Crystal	Symmetry	System	Theory	Remark	Result	experiment
HfNbCN	P3m1, no. 156	Mo_Hf (next to 6 N), 25% Mo doping	r²SCAN	-	lattice parameter along the a axis 3.086 Å; c-axis lattice parameter 10.90 Å; average nearest-neighbor distance at the 6-coordinate dopant site 2.192 Å; relative change in volume per atom -1.787 %	-
CoGe2	Fm-3m	-	r²SCAN	-	lattice parameter along the a axis 5.597 Å; density 7.736 g/cc; mean nearest-neighbor separation 2.424 Å; average distance between Ge and its 4 nearest neighbours 2.424 Å	CoGe2 (face-centered orthorhombic): density 7.5 g/cm³
Ta6GaSb	Pm-3, no. 200	Nb_Ta, sublattice concentration 1/24	r²SCAN	-	lattice parameter along the a axis 5.223 Å; average nearest-neighbor distance at the 14-coordinate dopant site 3.040 Å; relative change in volume per atom 0.002 %	-
Ag2CdSnS2Se2	C2, no. 5	P_Se, sublattice concentration 1/8	r²SCAN	-	lattice parameter along the a axis 13.50 Å; unit-cell edge length b 5.817 Å; c-axis lattice parameter 5.839 Å; average nearest-neighbor distance at the 4-coordinate dopant site 2.459 Å; relative change in volume per atom -1.098 %	-
Mg3Y3Pd2Au	-	(10-10)-oriented film, ca. 13 Å thick, in the ordered crystal's own setting	GGA-PBEsol	-	lattice parameter along the a axis 4.024 Å; unit-cell edge length b 7.431 Å; mean nearest-neighbor separation 2.793 Å; thickness between the outermost atoms 11.37 Å	-
Sr2Pt3AgGe4	C222	Si substituting for Ge (site 3 of 3), 1 in 12	r²SCAN	-	lattice parameter along the a axis 6.277 Å; unit-cell edge length b 6.301 Å; c-axis lattice parameter 10.09 Å; average nearest-neighbor distance at the 5-coordinate dopant site 2.482 Å; relative change in volume per atom -0.505 %	-
CsScMnBr6	P312	Cl substituting for Br, 5.56% Cl	HSE	-	lattice parameter along the a axis 6.965 Å; c-axis lattice parameter 8.185 Å; average nearest-neighbor distance at the 2-coordinate dopant site 2.530 Å; relative change in volume per atom -0.837 %	-
ordered Cd0.2Zn0.8Se0.4Te0.6	Cm, no. 8	Bi_Te (next to 3 Cd and 1 Zn), sublattice concentration 1/9	r²SCAN	-	lattice parameter along the a axis 7.328 Å; unit-cell edge length b 4.236 Å; c-axis lattice parameter 17.84 Å; average nearest-neighbor distance at the 4-coordinate dopant site 2.755 Å; relative change in volume per atom 0.150 %	-
Sr3VSi2O8	P-3m1, no. 164	P_Si, sublattice concentration 1/6	r²SCAN	-	lattice parameter along the a axis 5.486 Å; c-axis lattice parameter 7.015 Å; average nearest-neighbor distance at the 4-coordinate dopant site 1.551 Å; relative change in volume per atom 1.310 %	-
MgZnRhO4	Imma	Al substituting for Zn, 1 in 4	r²SCAN	-	lattice parameter along the a axis 5.866 Å; unit-cell edge length b 6.026 Å; c-axis lattice parameter 8.363 Å; average nearest-neighbor distance at the 4-coordinate dopant site 1.816 Å; relative change in volume per atom -1.667 %	-
Ag2ZnSiTe4	I-4, no. 82	Ga_Si, sublattice concentration 1/5	r²SCAN	-	lattice parameter along the a axis 6.319 Å; c-axis lattice parameter 11.99 Å; average nearest-neighbor distance at the 4-coordinate dopant site 2.627 Å; relative change in volume per atom 0.136 %	-
In2Al5As7	Cm	-	r²SCAN	-	lattice parameter along the a axis 13.58 Å; unit-cell edge length b 4.096 Å; c-axis lattice parameter 12.30 Å	-
FeB	Cmcm, no. 63	Ni_Fe, sublattice concentration 1/12	r²SCAN	-	lattice parameter along the a axis 2.916 Å; unit-cell edge length b 7.564 Å; c-axis lattice parameter 2.921 Å; average nearest-neighbor distance at the 7-coordinate dopant site 2.150 Å; relative change in volume per atom -0.077 %	-
ordered Cd0.625Hg0.375Te	P-4, no. 81	-	HSE	-	lattice parameter along the a axis 6.562 Å; c-axis lattice parameter 13.13 Å	-
MgZrIrAl	F-43m, no. 216	Ta_Zr, sublattice concentration 1/8	r²SCAN	-	lattice parameter along the a axis 6.412 Å; average nearest-neighbor distance at the 8-coordinate dopant site 2.711 Å; relative change in volume per atom -0.345 %	-
SnSb2Te4	R-3m, no. 166	Se_Sn, sublattice concentration 1/4	r²SCAN+rVV10	-	lattice parameter along the a axis 4.330 Å; c-axis lattice parameter 41.46 Å; average nearest-neighbor distance at the 6-coordinate dopant site 3.124 Å; relative change in volume per atom -1.934 %	-
RhTeBr	C2/m	-	HSE06+D3	-	lattice parameter along the a axis 13.49 Å; unit-cell edge length b 3.720 Å; c-axis lattice parameter 6.766 Å; density 6.846 g/cc; mean nearest-neighbor separation 2.584 Å; β (conventional cell) 117.5 degrees	-
CsLiZrF6	P312, no. 149	-	HSE	-	lattice parameter along the a axis 5.505 Å; c-axis lattice parameter 6.517 Å; density 3.350 g/cc; mean nearest-neighbor separation 2.133 Å; minimum nearest-neighbour distance 2.014 Å	-
rutile SnO2	-	-	r²SCAN	-	lattice parameter along the a axis 4.760 Å; c-axis lattice parameter 3.201 Å	a = 4.72, c = 3.17 Å
Mg2ZnO3	P42/mmc, no. 131	-	r²SCAN	-	lattice parameter along the a axis 5.571 Å; c-axis lattice parameter 5.590 Å	-
LaCo2BP	I4mm	Y substituting for La, 1 in 5	r²SCAN	-	lattice parameter along the a axis 3.641 Å; c-axis lattice parameter 10.72 Å; average nearest-neighbor distance at the 22-coordinate dopant site 3.280 Å; relative change in volume per atom -1.879 %	-
Ga3Al4P2As5	I-4m2	Si substituting for Al (next to 2 As and 2 P), 1 in 8	r²SCAN	-	lattice parameter along the a axis 3.981 Å; c-axis lattice parameter 38.87 Å; average nearest-neighbor distance at the 4-coordinate dopant site 2.353 Å; relative change in volume per atom -0.508 %	-
LaIn2BiSe4	P2/m, no. 10	S_Se (next to 2 Bi, 3 In and 1 La), sublattice concentration 1/16	r²SCAN	-	lattice parameter along the a axis 7.484 Å	-
BaAl4O7	C2/c, no. 15	-	r²SCAN	-	lattice parameter along the a axis 13.20 Å; unit-cell edge length b 9.246 Å; c-axis lattice parameter 5.614 Å; β (conventional cell) 104.5 degrees	-
Ga3NAs2	C2221, no. 20	-	r²SCAN	-	lattice parameter along the a axis 5.306 Å; unit-cell edge length b 15.56 Å; c-axis lattice parameter 5.275 Å	-
Mg2YCu2Ge2	R-3m, no. 166	-	r²SCAN	-	lattice parameter along the a axis 4.217 Å; c-axis lattice parameter 24.29 Å; density 5.457 g/cc; mean nearest-neighbor separation 2.614 Å; minimum nearest-neighbour distance 2.439 Å	-
Hf4C3O	Cmmm, no. 65	Si_C (site 1 of 2), sublattice concentration 1/12	r²SCAN	-	lattice parameter along the a axis 6.608 Å; unit-cell edge length b 9.311 Å; c-axis lattice parameter 3.303 Å; average nearest-neighbor distance at the 6-coordinate dopant site 2.433 Å; relative change in volume per atom 3.165 %	-
SrAuAg	Pnma	-	r²SCAN	-	lattice parameter along the a axis 7.581 Å; unit-cell edge length b 4.742 Å; c-axis lattice parameter 8.308 Å	-
MnAl2	Fddd, no. 70	-	r²SCAN	doubtful: the cell's symmetry or starting geometry may have kept it from a lower structure	lattice parameter along the a axis 4.794 Å; unit-cell edge length b 8.019 Å; c-axis lattice parameter 8.808 Å	-
Zr2VCo3	P63/mmc	-	r²SCAN	-	lattice parameter along the a axis 5.073 Å; c-axis lattice parameter 7.590 Å; density 8.054 g/cc; mean nearest-neighbor separation 2.525 Å; minimum nearest-neighbour distance 2.409 Å	-
TiSn3S4Te4	C2, no. 5	substitutional vanadium on the Sn site (next to 2 S and 4 Te), sublattice concentration 1/6	r²SCAN	-	lattice parameter along the a axis 13.15 Å; unit-cell edge length b 7.881 Å; c-axis lattice parameter 7.332 Å; average nearest-neighbor distance at the 6-coordinate dopant site 2.603 Å; relative change in volume per atom -1.625 %	-
Fe4CoNi15	P4/mmm, no. 123	Al_Fe (site 1 of 2), 12.5% Al doping	r²SCAN	-	lattice parameter along the a axis 3.502 Å; c-axis lattice parameter 17.64 Å; average nearest-neighbor distance at the 12-coordinate dopant site 2.493 Å; relative change in volume per atom 0.209 %	-